Calculated properties

We ran PET-OMAD-S (machine-learned potential) on NbAg4 intermetallic (I4/m, no. 87) (-3% isotropic strain within the (001) plane) and found that its lowest zone-centre optic mode frequency (negative when imaginary) is 120.0 cm-1.

When L12 TiCo3 (+1.2% isotropic strain within the (110) plane) is calculated with r2SCAN meta-GGA (remark: doubtful), the lowest zone-centre optic mode frequency (negative when imaginary) is 173.0 cm-1.

When In5GaP4Sb2 (P3m1) is calculated with PET-MAD-S 1.6 (machine-learned potential), the lowest zone-centre optic mode frequency (negative when imaginary) is 27.02 cm-1, the κl,avg (300 K) is 8.563 W/m·K, the lattice thermal conductivity κ⊥ (normal to c) at 300 K is 9.824 W/m·K, the c-axis lattice thermal conductivity at 300 K is 6.041 W/m·K and the direction-averaged lattice contribution to the thermal conductivity at 300 K with every element isotopically pure is 8.603 W/m·K.

We ran HSE12s on Ca2AgCd intermetallic (Fm-3m, no. 225) and found that its lowest zone-centre optic mode frequency (negative when imaginary) is 55.58 cm-1.

When RbTaSI4 (C2, no. 5) (keeping the RbTaSBr4 lattice) is calculated with r2SCAN+D3(BJ), the lowest zone-centre optic mode frequency (negative when imaginary) is 52.83 cm-1.

When TiBiTe2 (titanium bismuth telluride) (P-6m2, no. 187) is calculated with GGA-PBEsol, the lowest zone-centre optic mode frequency (negative when imaginary) is 32.01 cm-1.

When IrNiSi2 (iridium nickel silicide) (Pmn2_1, no. 31) is calculated with PET-OMat-S (machine-learned potential), the lowest zone-centre optic mode frequency (negative when imaginary) is 94.27 cm-1.

When BiN2F5 (Immm, no. 71) is calculated with DFT-LDA (remark: doubtful: it relaxed to a cell whose proportions differ from the given one's by over 8%), the lowest zone-centre optic mode frequency (negative when imaginary) is -57.35 cm-1.

We ran GGA-PBEsol on Co2NiCdN (cobalt nickel cadmium nitride) (P4/mmm, no. 123) (keeping the Co2NiZnN lattice) and found that its lowest zone-centre optic mode frequency (negative when imaginary) is 159.4 cm-1.

We ran r2SCAN meta-GGA on silicon carbide (SiC) (P4_2/mnm, no. 136) and found that its lowest zone-centre optic mode frequency (negative when imaginary) is 154.9 cm-1.

When Sc2N (scandium nitride) (P6_3mc, no. 186) is calculated with GGA-PBEsol, the lowest zone-centre optic mode frequency (negative when imaginary) is 55.07 cm-1, the phonon contribution to the basal-plane electrical resistivity at 300 K is 28.91 micro-ohm cm, the ρc (phonon-limited, 300 K) is 61.21 micro-ohm cm, the electron-phonon interaction constant lambda is 0.291 and the electronic mean free path ℓ at 300 K is 4.582 nm.

We ran r2SCAN meta-GGA on GaB4As4Sb (Imm2, no. 44) and found that its lowest zone-centre optic mode frequency (negative when imaginary) is 83.28 cm-1.

When Cd7HgSe8 (P3m1) is calculated with r2SCAN meta-GGA, the lowest zone-centre optic mode frequency (negative when imaginary) is 15.33 cm-1, the κl,avg (300 K) is 2.330 W/m·K, the lattice thermal conductivity κ⊥ (normal to c) at 300 K is 2.619 W/m·K, the c-axis lattice thermal conductivity at 300 K is 1.752 W/m·K and the direction-averaged lattice contribution to the thermal conductivity at 300 K with every element isotopically pure is 2.360 W/m·K.

When cubic BaFeO3 (Pm-3m, no. 221) (biaxially strained by +2.4% in the (111) plane, cell otherwise fixed) is calculated with HSE06 hybrid DFT, the lowest zone-centre optic mode frequency (negative when imaginary) is -113.8 cm-1.

We ran GGA-PBEsol on V2PdGa intermetallic (P4/mmm, no. 123) and found that its lowest zone-centre optic mode frequency (negative when imaginary) is 158.5 cm-1.

When LiO8 (lithium oxide) (Cm, no. 8) is calculated with GGA-PBEsol, the lowest zone-centre optic mode frequency (negative when imaginary) is -44.75 cm-1.